First-principles data

formula	symmetry	method	specific surface energy [J/m2]
In3Mg3Pb3Na2KSe12 (110) surface	Imma	r2SCAN meta-GGA	0.3
InAc2Ge2 (301) surface	P4/mbm	DFT (PBEsol)	0.9